First-principles data

KTlI2(11-20) surface [R-3m], 4.9 Å thick film by PBEsol -> electron affinity 2.0 eV
La3AuS6 [P-1], (110) surface, 14.2 Å film by PBEsol+D3 (remark: doubtful: the cells may differ in a second way, such as a distortion that only some of them made, so their differences needn't come from the stated change) -> electron affinity 4.8 eV
Ge2SeTe [Pmc2_1], 2D slab, layer count 1 by TASK (remark: doubtful) -> electron affinity 2.8 eV
Cs3BP2(110) surface [C2/c], 19.8 Å thick film by PBEsol -> electron affinity 1.1 eV
Cs4PtO4(010) surface [C2/m], 6.6 Å thick film by HSE06 -> electron affinity 1.2 eV
HfZrTi2S8 [C2/m], 2D slab, layer count 1 by HISS -> electron affinity 5.4 eV
Pb5STe4(11-20) surface [R-3m], 9.0 Å thick film by vdW-DF3-opt1 -> electron affinity 3.9 eV
Ge6TeSe5(010) surface [Cm], 11.9 Å thick film by LAK -> electron affinity 4.0 eV